Simulation summary

Crystal & Space group & Case & Theory & Remark & Result \\
\hline
TiSi$_{2}$ & #70 & free-standing 0.62 nm thick (010) film, shortest axis: a, longest axis: c, atomic layers: 9, termination: Si on both faces (cut 0.72 Å above the next Ti layer), top-face adsorbate: ordered H, coverage: 4.9 atoms/nm², temperature: 300 K, transport direction: [100] & PBEsol on rescaled r2SCAN geometries & not checked against measurements & ballistic conductance per width 2.72 G₀/nm; ballistic conductance per cross-sectional area 0.343 ×10¹⁵ S/m²; ratio to the bulk's ballistic conductance per area 0.510; ratio to the bulk's conductivity (at the same constant relaxation time) 0.270; ratio to the clean film's ballistic conductance (along the same crystal direction) 0.682 \\
amorphous HfO$_{2}$ with 6.7 OH groups/nm² & - & surface O atom (bonded to 2 Hf, and to C of the adsorbate; 2.3 Å below the adsorbate-free surface's top heavy atom) beside intact adsorbed CF2, θ = 0.84 nm⁻² & r2SCAN ΔSCF on r2SCAN+rVV10 geometries & its lab check passed, but had no case like this; one small patch, and a learned potential made the glass; partly dissociated, with a bond stretched by over 18%; at best metastable, as a reacted form is lower; a bond of the surface opens & core-level O 1s binding energy (from the vacuum level of the adsorbate-free surface, calibrated to one measured line) 536.10 eV; core-level O 1s binding-energy shift (relative to the substrate's own line) 1.75 eV; initial-state part of the O 1s shift (relative to the substrate's own line) 1.00 eV; final-state (screening) part of the O 1s shift (relative to the substrate's own line) 0.75 eV \\
Ag atom occupying an Ni site in amorphous Ni$_{50}$Ta$_{50}$ & - & sample mean, one value per site & r2SCAN & not checked against measurements; a learned potential made the glass; only 2 sites gave a value & substitution energy (against bulk Ag and bulk Ni) 1.82 eV \\
gaseous WF2(OH) & - & name: difluoro(hydroxo)tungsten & binary-encounter-Bethe (BEB) theory on Hartree-Fock orbitals with an ωB97M-V threshold & not checked against measurements; a ground state's spin is unsure & electron-impact ionization rate coefficient (Maxwellian electrons, kT = 2 eV) 1.7e-16 m³/s; electron-impact ionization rate coefficient (Maxwellian electrons, kT = 3 eV) 1.2e-15 m³/s; electron-impact ionization rate coefficient (Maxwellian electrons, kT = 5 eV) 8e-15 m³/s \\
monoclinic Ga$_{2}$O$_{3}$ & - & chlorine–calcium complex (Cl$_{O}$–Ca$_{Ga}$), minimum-energy configuration at every charge state & DD-r2SCAN & the supercell may bias an open shell's anisotropy; not checked against measurements & lowest principal value of the elastic dipole (positive if it expands the crystal) (charge +1, Fermi level at the valence band top) 23.5 eV; middle principal value of the elastic dipole (positive if it expands the crystal) (charge +1, Fermi level at the valence band top) 28.8 eV; highest principal value of the elastic dipole (positive if it expands the crystal) (charge +1, Fermi level at the valence band top) 34.8 eV \\
Si–O bond cleavage in Si(OSiH$_{3}$)$_{3}$-OSiH$_{3}$ (SiO$_{2}$ cluster model) by HF with HCl in aqueous solution & - & associative route in 1 M pre-associated etchant with 3 extra explicit solvent waters, an alternative to the lowest-lying route located & r2SCAN-D4/SMD//B3LYP-D4 & this method missed its lab check & Gibbs energy barrier at 25 °C (largest rise from the reactants or any minimum reached first) 77.0 kJ/mol \\
bare Ru(0001) & - & band of the antisymmetric deformation of CH3 bonded to three Ru (2 modes per cell) at the reacting site after the step AlMe2(OiPr) → AlMe(OiPr)* + Me*, 1.0 nm² cell & r2SCAN+rVV10 & such values missed their lab check in r2SCAN+rVV10; the product may have lower forms & harmonic wavenumber of the band's lowest mode 1301 cm-1; harmonic wavenumber of the band's highest mode 1329 cm-1 \\
2×1-reconstructed Si(100) slab with both atoms of every dimer singly F-terminated & - & N atom (in C8H24N4Zr; bonded to 2 C and Zr, and to Si of the surface; one of 2 alike) of reacted Zr(NMe2)4 (split into C4H12F2N2Zr (with F2 from the slab, with no bond to the surface) and 2 × C2H6N (on Si)), θ = 0.85 nm⁻² & r2SCAN ΔSCF on r2SCAN+rVV10 geometries & not checked against measurements; other products may be lower & core-level N 1s binding-energy shift (relative to N bonded to 2 C and Zr in gaseous Zr(NMe2)4) 1.60 eV; initial-state part of the N 1s shift (relative to N bonded to 2 C and Zr in gaseous Zr(NMe2)4) 3.04 eV; final-state (screening) part of the N 1s shift (relative to N bonded to 2 C and Zr in gaseous Zr(NMe2)4) -1.44 eV \\
CdTe & - & chlorine–arsenic complex (Cl$_{Te}$–As$_{Te}$), charge state 0, Cs symmetry & RPBE at r2SCAN's lattice & the structure may be metastable in r2SCAN & mean distance from Cl to 3 Cd neighbours (for the defect's Cl, 64-site cell, one k-point) 2.817 Å \\
amorphous SiO$_{2}$ terminated with 2.1 OSiMe3 and 2.1 OH per nm² & - & C atom (in C7H6O; bonded to 3 C) of reacted benzaldehyde (turned into C8H9O (with CH3 from the slab, on Si)), θ = 0.69 nm⁻² & r2SCAN ΔSCF on r2SCAN+rVV10 geometries & its lab check passed, but had no case like this; one small patch, and a learned potential made the glass; the surface is metastable, as it has a lower form; other products may be lower & core-level C 1s binding energy (from the vacuum level of the adsorbate-free surface, calibrated to one measured line) 289.39 eV \\
α-Al$_{2}$O$_{3}$ & #167 & arsenic-for-oxygen substitution (As$_{O}$), spin state with total moment 0 μB for defect charge +5 and 1 μB for defect charge +4 & HISS & it has rearranged away from the named sites; an unsure charge correction; such values missed their lab check & vertical emission energy if radiative (electron capture at charge +5) 5.37 eV; vertical photoionization energy (electron release from charge +4) 8.04 eV; vertical emission energy if radiative (hole capture at charge +4) 1.41 eV; vertical photoionization energy (hole release from charge +5) 4.08 eV \\
O vacancy with added H and OH near the interface of SiO2 on Si(001) (model 3) & - & 0.3 angstroms inside the silicon from interface 1 & r2SCAN & one site in one model; shallow levels aren't counted; a lower structure may be missing & stable charge across the gap of Si 0.00 e \\
supported Au_5 cluster on bare RuO$_{2}$(110) & - & most stable configuration found, no reaction with the surface & PBEsol & the same calculation in r2SCAN+rVV10 missed its lab check; the slab's magnetism may be an artefact & binding energy per atom against isolated adatoms (positive if bound) 1.06 eV; energy to detach one atom as an isolated adatom 1.40 eV; energy per atom relative to the bulk metal 0.80 eV; binding energy per atom against free atoms (positive if bound) 2.94 eV; energy to split into adsorbed clusters of 3 and 2 atoms 0.93 eV \\
TiN(111)/o-Hf$_{0.5}$Zr$_{0.5}$O$_{2}$/TiN(111) capacitor & - & Zr atom (bonded to 3 N at 2.21 to 2.26 Å and 1 O at 2.35 Å; 0.2 Å from the defect's centre; in the electrode's outer plane that the polarization points towards) at a Ti vacancy (in the electrode's outer plane that the polarization points towards) in a stack & PBEsol ΔSCF on r2SCAN geometries & atoms' shifts narrowly missed their lab check; one small model of the interface; atoms move off their sites; the stack's own moments are left out; the oxide's binding energies are probably too high & difference of the Zr 3d binding energy from that of gaseous ZrF4 (the solid's counted from the Fermi level, and the gas's from the vacuum level) -11.36 eV \\
the reaction Si2H6* → SiH3SiH2* + H* on Ir(111) precovered with 2.5 Me-amd per nm² & - & 1.61 nm² cell, Me-amd: N,N'-dimethylacetamidinate & optB88-vdW//rev-vdW-DF2 & the same calculation in rev-vdW-DF2 missed its lab check on clean surfaces' barriers; it may split as it lands; the saddle is mainly another motion than the bond's breaking; further bonds break past the saddle & activation barrier from the adsorbed reactant 0.34 eV \\
clean Co(0001) surface & - & C atom (bonded to H and 2 C; one of 2 alike) of intact adsorbed CoCp2, θ = 1.19 nm⁻² & r2SCAN+rVV10 & partly dissociated, with a bond stretched by over 18%; at best metastable, as a reacted form is lower & bond length C-H 1.08 Å; shortest bond length C-C 1.40 Å; longest bond length C-C 1.42 Å; height above the adsorbate-free surface's top heavy atom 3.3 Å \\